the reaction Si3H8* → SiH3SiH2* + SiH3* on Si-terminated TaSi2(10-12) precovered with 15.7 F per nm², 1.53 nm² cell
functional: r²SCAN+rVV10//rev-vdW-DF2
remark: the same calculation in rev-vdW-DF2 missed its lab check on clean surfaces' barriers; the surface itself rearranges; the layer rearranges into a lower form than its reference; an adsorbed state may be short-lived; the layer has a lower arrangement that the search missed; counts from the reactant's rearranged layer; the search may have missed a lower arrangement of the layer; may include a further rebuilding of the surface; no saddle, and the path may rise further
proposed-path peak energy vs. separately adsorbed products: 3.60 eV

dissociation of adsorbed RuCl4 into RuCl3* and Cl* on the Ru/Si-terminated (110) surface of CsCl-type RuSi at an extra Si precoverage of 14.4 nm⁻², in-plane cell area 0.97 nm²
functional: optB88-vdW//rev-vdW-DF2
remark: the same calculation in rev-vdW-DF2 missed its lab check on clean surfaces' barriers; the surface itself rearranges; the layer rearranges into a higher form than its reference, and a lower one may exist; an adsorbed state may be short-lived; no saddle was found on the path; further bonds break past the saddle
proposed-path peak energy vs. separately adsorbed products: 4.71 eV